Calculated properties

crystal	space group	system	method	valence band maximum below the vacuum level [eV]
InScO3	R3c	(11-20) surface, 10.9 Å film	LDA	6.82
molybdenum tungsten sulfide MoW$_{2}$S$_{6}$	-	neutral S-on-Mo antisite in a sheet, 36-atom supercell	PBE+rVV10L	5.37